First-principles data

HfPd5Ag2 [#139] by r2SCAN (remark: metallic, and in good metals electrons carry most of the heat) => B/G 2.72, vl 4.43 km/s, shear wave velocity 2.20 km/s, mean acoustic wave velocity 2.47 km/s, T_Debye 292 K, κph,min 0.77 W/(m·K)
Zr6C2N [#136] by r2SCAN (remark: metallic, and in good metals electrons carry most of the heat) => B/G 1.78, vl 6.76 km/s, shear wave velocity 3.83 km/s, mean acoustic wave velocity 4.26 km/s, T_Debye 495 K, κph,min 1.2 W/(m·K)
EuCo2(AsO4)2 [#148] by r²SCAN+U => B/G 1.81, vl 4.78 km/s, shear wave velocity 2.70 km/s, mean acoustic wave velocity 3.00 km/s, T_Debye 389 K, κph,min 1.1 W/(m·K)
BaYIn2 [P4/mmm] by r2SCAN (remark: metallic, and in good metals electrons carry most of the heat) => B/G 2.16, vl 3.28 km/s, shear wave velocity 1.76 km/s, mean acoustic wave velocity 1.96 km/s, T_Debye 184 K, κph,min 0.38 W/(m·K)
Na2MgGeO4 [#7] by r2SCAN => B/G 2.27, vl 6.06 km/s, shear wave velocity 3.19 km/s, mean acoustic wave velocity 3.57 km/s, T_Debye 448 K, κph,min 1.2 W/(m·K)
Sr3In2Ga3 [#63] by r2SCAN (remark: metallic, and in good metals electrons carry most of the heat) => B/G 1.38, vl 3.91 km/s, shear wave velocity 2.38 km/s, mean acoustic wave velocity 2.63 km/s, T_Debye 259 K, κph,min 0.53 W/(m·K)
Mg4Pt2Ga3 [#12] by r2SCAN (remark: metallic, and in good metals electrons carry most of the heat) => B/G 1.94, vl 4.37 km/s, shear wave velocity 2.42 km/s, mean acoustic wave velocity 2.69 km/s, T_Debye 307 K, κph,min 0.75 W/(m·K)
GdH3 [P-3c1] by r2SCAN => B/G 1.42, vl 4.78 km/s, shear wave velocity 2.88 km/s, mean acoustic wave velocity 3.18 km/s, T_Debye 440 K, κph,min 1.3 W/(m·K)